compound & system & method & remark & result \\
\hline
Cu2O(100) with 5.6 bridging OH per nm² (a model of copper's native oxide), carrying the product of O-H* + Ru(PhEt)(Et-chd) → O-Ru(PhEt)(Et-chd·H)* & reaction Ru(PhEt)(Et-chd·H)* + H2 → RuH(PhEt)* + Et-chd·H2, 1.43 nm² periodic slab model & optB88-vdW//r2SCAN+rVV10 & not checked against measurements; the gaseous product is hardly bound there; the path was followed in a higher electronic state & ΔE_rxn (separated reactants → adsorbed products) 0.11 eV \\
elementary step CH3I* + * → CH3* + I* on Al3Ti(110) with Al termination & - & RPBE//rev-vdW-DF2 & not checked against measurements & reaction energy for separately adsorbed reactants and products -1.23 eV \\
methylated silica glass (SiCOH) with three Si atoms per methyl group (simulation cell Si30C10O55H30) & reaction Si-O + NH3 → Si-NH2 + H-O of one molecule with one Si-O bond, minimum encountered when sampling such bonds & r2SCAN on r2SCAN+rVV10 geometries & the same calculation in r2SCAN+rVV10 missed its lab check on reaction energies; the glass is a bond-switching model & ΔE_rxn (vs. free molecule + empty glass, negative = favourable) -0.05 eV \\
bare Cu(111) slab & reaction [CHO2]* + HfCp(NMe2)3 → NMe2* + [CHO2]Hf(C5H5)(NMe2)2* (HfCp(NMe2)3 = (cyclopentadienyl)tris(dimethylamido)hafnium) at a full inhibitor layer of HCOOH (bound by HCOOH → CHO2* + ½ H2; 6.7 per nm²), 1.48 nm² periodic slab model & rev-vdW-DF2//r2SCAN+rVV10 & not checked against measurements; a surface atom is drawn up, over an unknown barrier & ΔE_rxn (separated reactants → adsorbed products) 0.01 eV \\